Calculated properties

Task: estimate the PBEsol result for the band of the antisymmetric N-C stretch of CH3 bonded to N (mixed with the rock of CH3 bonded to N; the higher in wavenumber of 2 such; 2 modes per cell) at the reacting site after the step Hf(NMe2)4 → Hf(NMe2)3* + NMe2* on Ru(0001) covered by a quarter monolayer of hcp-hollow O in a (2×2) structure (1.0 nm² cell) (remark: the product may have lower forms).
Answer: average length of the stretching bonds 1.445 Å

Task: estimate the PBEsol on HSE06 geometries result for F on C's site next to vanadium (V, which isn't a vacancy) on Si's site in 4H-SiC in P63mc (4H polytype, charge 0, spin 1, on the hexagonal site of Si and the quasi-cubic site of C, about Cs symmetry, nucleus: Si with 4 C at 1.87 to 1.90 Å, 3.16 Å from the atom with the most spin, mean of 2 alike).
Answer: N↑ − N↓ in the atom's Voronoi cell 0.009 electrons

Q: What does ωB97M-V/C-PCM//B3LYP-D4 give for the aqueous cleavage of the Si-C bond of Si(OH)3-C6H5 (a cluster model of a low-k film, as made or after a plasma) by HF (3 further explicit waters, etchant at 1 mol/L, direct path with no adduct) (remark: this method missed its lab check)?
A: The Gibbs energy of activation at 25 °C taken as the largest increase from the reactants or any preceding minimum is 133.7 kJ/mol and the log10(k_Eyring/s⁻¹) per bond at 25 °C with 1 mol/L etchant is -10.6.

Task: estimate the ωB97M-V//ωB97X-D3(BJ) result for the reactant complex of the gas-phase protolysis Al(C2H5)3 + CH3CH2OH → Al(CH3CH2O)(C2H5)2 + C2H6 (singlet) (remark: not checked against measurements).
Answer: enthalpy relative to the separated reactants at 298 K -87.6 kJ/mol

Q: What does optB86b-vdW on r²SCAN geometries give for Li at an interstitial site (Li_i) in molybdenum monocarbide in P-6m2 (remark: not checked against measurements)?
A: The E_sol(Li) vs. bulk Li is 2.37 eV.

Task: estimate the r²SCAN result for an O atom (bonded to 3 Ga; 3.09 Å from the defect) at interstitial H (charge +1; as a hydroxyl; nearest metals Ga at 2.4 Å, Ga at 2.5 Å, Ga at 2.6 Å, Ga at 2.8 Å and Ga at 3.1 Å) in amorphous In-Ga oxide (In:Ga = 1:5) (remark: not checked against measurements; a learned potential made the glass; includes a lasting rearrangement of the glass; without the cell's charged background, about 0.2 eV higher per unit of positive charge; with the core hole its sign may differ).
Answer: initial-state ΔBE(O 1s) vs. the O mean in the defect-free film 0.64 eV and initial-state O 1s core-level binding energy shift relative to the same atom in the defect-free structure 0.09 eV

Q: What does HSE06 give for substitutional B at the Si site near the interface between SiO2 and the polar faces of 4H-SiC (1.5 Å into the amorphous SiO2 from interface 2, the C face, (000-1), of 4H-SiC against SiO2, at a site bonded to 1 C + 3 O) (remark: one site in one model)?
A: The net magnetic moment (spin only) in charge state -1 is 0.00 μ_B, the distance from the B atom to its nearest bonded neighbor, O, in the -1 charge state is 1.440 Å and the IAO partial charge on B (charge state -1) is 0.52 e.

Task: estimate the r²SCAN molecular dynamics result for the O PKA in IGZO (layered, Ga/Zn-ordered structure, axes b < a < c, bonded to 1 Ga and 3 In, 182-atom cell at 0 K, kicked about 3° off [-100], 28° from pointing at a bonded neighbour, on a line that passes 1.1 Å from the In atom 2.0 Å ahead, one trajectory after a recoil of 22.6 eV) (remark: may be off, as a trajectory didn't conserve energy well).
Answer: recoil atom kinetic energy after 27.87 fs 1.29 eV, recoil atom kinetic energy after 41.47 fs 0.59 eV, recoil atom kinetic energy after 61.81 fs 0.08 eV, recoil atom kinetic energy after 94.44 fs 0.19 eV, recoil atom kinetic energy after 140.98 fs 0.39 eV and recoil atom kinetic energy after 210.35 fs 0.03 eV

Task: estimate the r²SCAN result for the Mn impurity in a Σ13 [-111](431) symmetric tilt boundary of BCC Mo (substituting for Mo, 0.99 solute atoms per nm²) (remark: the functionals differ on the solute's moment).
Answer: magnetic moment of the Mn solute 2.71 μ_B

Task: estimate the PBEsol on rescaled r²SCAN geometries result for interstitial Br in MoN in Pnma (another low site, Br takes a site of N and pushes that atom out, Br next to 6 Mo and 9 N, host N displaced off the lattice sites, 0.12 Å from the nearest ideal N site) (remark: not checked against measurements; the small cell strains the interstitial, raising its energy).
Answer: energy relative to the most stable r2SCAN site (Br with 6 Mo and 8 N neighbors, host N displaced off the lattice sites) excluding zero-point energy 0.45 eV

Q: What does HSE06 give for a B–F defect pair (B_Si–F_O) in sinoite (disilicon dinitride oxide) (charge -1, spin 1/2, about C1 symmetry, nucleus: F with 1 Si at 1.69 Å, part of the defect, 1.69 Å from the atom with the most spin) (remark: this charge is never the stable one; in a test radical the isotropic part was over 25% off the all-electron value)?
A: The isotropic ¹⁹F hyperfine coupling constant is 610 MHz and the anisotropic ¹⁹F hyperfine constant b (A∥ = a + 2b) is 175 MHz.

Q: What does PBEsol give for the band of the O-H stretch of hydrogen-bonded OH bonded to three Al (the highest in wavenumber of 3 such; one mode per cell) at the reacting site after the step O-H* + SiMe3(NMe2) → O-SiMe3* + HNMe2 on hydroxylated α-Al2O3(1-102) surface with 4.1 terminal and 4.1 bridging OH groups per nm² (1.2 nm² cell) (remark: not checked against measurements; the product may have lower forms; rough, from few k-points)?
A: The absolute IR intensity A per cell (E ∥ surface, both directions summed) is 2000 km/mol.